Computed values

r²SCAN+rVV10 predicts that KAg3Sn4Si6As12 [R3m] has a theoretical density of 5.16 g cm⁻³, a formation energy with respect to competing phases of 16 meV per atom and a cohesive energy E_c of 3.60 eV/atom. evGW0 predicts that InGaSe3 [R3m] has a computed energy gap of 1.54 eV. DFT-r2SCAN predicts that CrPt2 [Immm] has a maximum local moment m_max of 2.93 Bohr magnetons, a magnetization of 0.00 T, a magnitude of the spin polarization at the Fermi level of 0.00 % and an E(lowest non-FM order) − E(FM) of -314 meV per magnetic atom. Boltzmann equation in PET-MAD, on a structure that the potential relaxed and DFT didn't gives CaSnO₃ (calcium tin oxide) [Cmcm] (temperature: 300) a mean lattice thermal conductivity κ_L at 300 K (BTE, machine learning potential) of 13.31 W m⁻¹ K⁻¹, a MLIP-BTE lattice thermal conductivity κ_L in the best-conducting direction at 300 K of 18.54 W m⁻¹ K⁻¹, a LTC in the most thermally resistive direction at 300 K from the phonon Boltzmann equation with MLIP force constants of 8.91 W m⁻¹ K⁻¹, a max-to-min anisotropy ratio of the phonon thermal conductivity at 300 K from BTE calculations with a machine-learned force field of 2.08, an average isotopically pure lattice thermal conductivity at 300 K (BTE, machine-learning potential) of 13.57 W m⁻¹ K⁻¹ and a MLIP-predicted mean relative line width of the phonon modes at 300 K from the Peierls-Boltzmann equation of 1.45 %. Experiment gives CaSnO3 (Pnma) a thermal conductivity of 0.0327 W/(cm K) (ceramic, 318.7 K, sample density 5.08 g/cm3, water absorption 0.57%, longitudinal heat flow).